{"formula": "Co2Rh2NiAg", "sg": "Amm2", "xc": "SevenNet-0 (machine-learned potential)", "remark": "without LO-TO splitting", "ω_max(Γ) [1/cm]": 240}
{"formula": "orthorhombic Al2BiInP2", "sg": "Imm2", "xc": "hybrid DFT (HSE06)", "calculated E_gap [eV]": 0.42}
{"formula": "hexagonal Ga3Mg3Ni2Pd", "sg": "P-6", "case": "ε_[11-20] = +2%, uniaxial", "xc": "hybrid DFT (HSE06)", "calculated E_gap [eV]": 0.00}
{"formula": "tetragonal BaSb2Zn", "sg": "P4/nmm", "case": "+2.4% (001) biaxial strain", "xc": "PET-OMAD-S (machine-learned potential)", "strain-induced change in total energy [meV/atom]": 7.340, "average in-plane stress (σ_xx + σ_yy)/2 (tensile > 0) [GPa]": 1.738}
{"formula": "tetragonal BiCaPSr2", "sg": "P4/mmm", "xc": "SOGGA", "compression modulus [GPa]": 36}
{"formula": "cubic AsF6RbTl2", "sg": "Fm-3m", "xc": "DFT (r2SCAN)", "calculated direct band gap [eV]": 3.105}
{"formula": "cubic PtV", "sg": "Pm-3m", "case": "in the unit cell of TiPt", "xc": "WC", "net magnetization [Bohr magnetons per atom]": 1.04}
{"formula": "tetragonal GeRh8", "sg": "I4/mmm", "xc": "DFT-PBEsol", "N(E) within ~0.2 eV of E_F [states/eV per atom]": 1.464, "Voigt–Reuss–Hill shear modulus [GPa]": 105.2, "E_Hill [GPa]": 279.9, "elastic stiffness c11 [GPa]": 450.0, "elastic stiffness c12 [GPa]": 160.5, "elastic stiffness c13 [GPa]": 215.8}
{"formula": "monoclinic C2O4Si", "sg": "C2/c", "xc": "r²SCAN+rVV10", "remark": "doubtful", "electron effective mass m* [m_e]": 3.12}
{"formula": "Hf2ZrMo3N6", "sg": "P-62m", "xc": "DFT (r2SCAN)", "N(E) within ~0.4 eV of E_F [states/eV per atom]": 0.259}
{"formula": "orthorhombic B3C2Gd2", "sg": "Cmmm", "case": "+1.5% strain along [001], no Poisson relaxation", "xc": "r²SCAN+SOC", "N(E) within ~0.2 eV of E_F [states/eV per atom]": 0.260, "largest local magnetic moment (spin contribution) [μ_B]": 6.801, "magnitude of the largest atomic orbital magnetic moment [μ_B]": 0.008}
{"formula": "monoclinic Ca2Fe2N3", "sg": "C2/m", "xc": "DFT-PBEsol", "formation enthalpy [eV per atom]": -0.70}
{"formula": "cubic Cr3Sn", "sg": "Pm-3n", "xc": "DFT-PBEsol", "N(E) within ~0.2 eV of E_F [states/eV per atom]": 0.948, "Voigt–Reuss–Hill shear modulus [GPa]": 97.33, "E_Hill [GPa]": 254.0, "elastic stiffness c11 [GPa]": 364.8, "elastic stiffness c12 [GPa]": 143.3, "elastic stiffness c44 [GPa]": 89.29}
{"formula": "Ti4W5", "sg": "I4/mmm", "case": "+1.2% uniaxial strain along [100]", "xc": "EAM (force field)", "strain-induced change in total energy [meV/atom]": 0.871, "σ (uniaxial, tension positive) [GPa]": 1.350}
{"formula": "C12H14N4O6Zn", "sg": "P-1", "case": "at 0.5 GPa", "xc": "HSE06+D3(BJ)", "electron effective mass m* [m_e]": 1.70}
{"formula": "rhombohedral In4P4SeZn", "sg": "R3m", "case": "under biaxial strain of +2.4% in the (0001) plane, other dimensions fixed", "xc": "hybrid DFT (HSE06)", "mean nearest-neighbour distance [angstrom]": 2.541, "minimum first-shell coordination distance d_min of Zn [angstrom]": 2.352, "maximum distance from Zn to its first-shell neighbors [angstrom]": 2.605}
{"formula": "hexagonal Co7V", "sg": "P-6m2", "xc": "SevenNet-l3i5 (machine-learned potential)", "lowest zone-centre optic mode frequency (negative when imaginary) [1/cm]": 83.11}
{"formula": "Mg2IrZnO6", "sg": "R3", "xc": "MS1", "remark": "doubtful: it includes the strain energy of another functional's geometry", "formation enthalpy [eV per atom]": -1.61}
{"formula": "trigonal AgCo4Ti3", "sg": "P3m1", "xc": "EAM (force field)", "elastic stiffness c44 [GPa]": 44.21, "isotropic Poisson ratio (VRH)": 0.348, "polycrystalline P-wave velocity [km s⁻¹]": 5.355, "speed of sound (shear waves, polycrystal) [km s⁻¹]": 2.586, "θ_D^el [K]": 355.4}
{"formula": "rhombohedral F3Ni", "sg": "R-3", "xc": "HSE12", "net magnetization [Bohr magnetons per atom]": 0.25}
{"formula": "CaBiSe2F", "sg": "P4/nmm", "xc": "SevenNet-l3i5 (machine-learned potential)", "remark": "without LO-TO splitting", "ω_max(Γ) [1/cm]": 311}
{"formula": "CeCu2Si2", "sg": "I4/mmm", "xc": "DFT-PBEsol", "N(E) within ~0.2 eV of E_F [states/eV per atom]": 1.423}
{"formula": "YPdSi", "sg": "P63/mmc", "xc": "DFT (r2SCAN)", "remark": "doubtful: it relaxed to a cell whose proportions differ from the given one's by over 8%", "compression modulus [GPa]": 108}
{"formula": "NbOs3", "sg": "Pm-3m", "xc": "DFT (r2SCAN)", "volumetric mass density [g/cc]": 18.49, "mean nearest-neighbour distance [angstrom]": 2.762, "unit-cell parameter a [angstrom]": 3.906, "mean bond length between the Os site and its 12 nearest neighbours [angstrom]": 2.762}